Calculated properties

Crystal  Symmetry  Case  Theory  Remark  Result
ScPdNiGa  F$\bar{4}$3m  Hf$_{Sc}$ defect, 1-in-8 replacement  HSE06  -  density of states within about 0.4 eV of the Fermi level 0.422 states/eV per atom
Ta$_2$AlC MAX phase  P6$_3$/mmc  Be$_{Al}$ defect, 1-in-8 replacement  HISS+SOC  -  density of states within about 0.4 eV of the Fermi level 0.235 states/eV per atom
TiCo$_2$Al$_2$  I4/mmm  Zr$_{Ti}$ defect, 1-in-5 replacement  PBEsol  doubtful: the average over energy may be far from the value at the Fermi level itself, and can even change the other way  density of states within about 0.4 eV of the Fermi level 0.946 states/eV per atom; spin polarisation near the Fermi level -30.70 %
NiSi  Pmmn  Mo$_{Ni}$ defect, 1-in-16 replacement  HISS  -  density of states within about 0.4 eV of the Fermi level 0.158 states/eV per atom
D019 Mn$_3$Ga  -  W$_{Ga}$ defect, 1-in-6 replacement  BLYP  not the ground state; doubtful  density of states within about 0.4 eV of the Fermi level 1.204 states/eV per atom; spin polarisation near the Fermi level -12.70 %; net spin moment of the cell 52.83 μB; largest spin moment on one atom 3.012 μB
Y$_4$AsSe$_3$  Pm$\bar{3}$m  -  HISS  -  density of states within about 0.4 eV of the Fermi level 0.392 states/eV per atom
L12 PdCu3  Pm-3m  Nb substituting for Pd, 1 in 8  optPBE-vdW  -  density of states within about 0.4 eV of the Fermi level 0.451 states/eV per atom
TiS  P$\bar{6}$m2  N$_{S}$ defect, 1-in-18 replacement  PBEsol  -  density of states within about 0.4 eV of the Fermi level 0.414 states/eV per atom
ZrNb2Si2C5  P3m1  P substituting for C (next to 3 Nb and 1 Si), 1 in 20  HSE06  -  density of states within about 0.4 eV of the Fermi level 0.181 states/eV per atom
Ta$_3$Au$_2$  I4/mmm  -  r²SCAN+SOC  -  density of states within about 0.4 eV of the Fermi level 0.571 states/eV per atom
NbVC  P3m1  Ge$_{C}$ defect (next to 6 V), 1-in-12 replacement  rev-vdW-DF2  -  density of states within about 0.4 eV of the Fermi level 0.675 states/eV per atom
Ti$_4$ZnN$_2$  Cmcm  v$_{N}^{×}$ defect, 42-atom supercell  LDA  -  density of states within about 0.4 eV of the Fermi level 0.541 states/eV per atom
Pt$_3$Ag$_3$Te$_8$  R$\bar{3}$m  P$_{Te}$ defect (next to 1 Ag and 3 Pt), 1-in-16 replacement  r²SCAN+SOC  -  density of states within about 0.4 eV of the Fermi level 0.492 states/eV per atom
SrAu4Sb  F-43m  neutral O interstitial, 24-atom cell  LAK  -  density of states within about 0.4 eV of the Fermi level 0.273 states/eV per atom
La$_3$RhIn$_3$Sn$_2$  P31m  v$_{Sn}^{×}$ defect, 27-atom supercell  GAM  -  density of states within about 0.4 eV of the Fermi level 0.716 states/eV per atom
ThSi2-type YSi$_2$  I4$_1$/amd  Pb$_{Si}$ defect, 1-in-20 replacement  OFR2  -  density of states within about 0.4 eV of the Fermi level 0.407 states/eV per atom